Calculated properties

With GGA-PBE, we obtain for a thin film exposing the (0001) face of Pd2 Rh1 (film thickness ~14 Å, {111}-oriented with respect to the parent cubic axes, Pt in place of the outermost Pd) a density of states N(E) averaged over approximately E$_F$ ± 0.2 eV of 2.014 states/eV per atom, a spin polarization around the Fermi energy of -2.98 % and a largest single-site spin moment (m$_{max}$) of 0.148 μ_B. Calculations on Ag1 Bi1 Cr2 O8 (#82) with PBEsol+U yield a theoretical energy band gap of 1.43 eV. With r2SCAN meta-GGA, we obtain for the (100) surface of B11 TiAg (P4/nmm) (8.6 Å film) a vacuum work function of 3.57 eV. When Ga2O3 (α, R-3c) is measured, the density is 6.4 g/cm³. With GGA-PBE, we obtain for Rh2O3(II)-type Ga$_2$O$_3$ a crystal density of 6.325 g/cm^3, a mean nearest-neighbour distance of 1.965 Å, an a of 7.465 Å, a unit cell dimension b of 5.079 Å, a c lattice constant of 5.191 Å and an avg. distance from Ga to its 6 NNs of 2.039 Å. Calculations on a 2D slab of Bi3 Sb1 Se1 Te5 (#6) (2 layers thick) with PBE+D3 (remark: doubtful) yield a valence band maximum below the vacuum level of 4.04 eV. With PET-OMat-S (machine-learned potential), we obtain for ordered InGa$_{0.5}$Al$_{0.5}$Se$_2$S (#1) an arithmetic mean of the Voigt and Reuss shear moduli of 18.62 GPa, a Young's modulus (Voigt–Reuss–Hill average) of 50.83 GPa, a Γ-point frequency of the computational cell's topmost phonon branch of 322.0 1/cm, an E$_{mix}$ (ref. In$_2$GaAlSe$_6$ and In$_2$GaAlS$_6$, both R3) of 7.267 meV per atom, a Poisson's ratio ν$_H$ in the Hill approximation of 0.365 and an isotropic aggregate V$_P$ of 4.137 km s⁻¹. Calculations on a (10-10)-oriented surface of Hf1 N3 Zr2 (#164) (5.5 Å thin film) with DFT-LDA yield a γ$_{surf}$ of 3.12 J/m^2. Calculations on a (100)-oriented surface of Al2 N3 Y1 (#11) (11.1 Å thin film) with GGA-PBE yield a CBM depth below vacuum of 2.76 eV.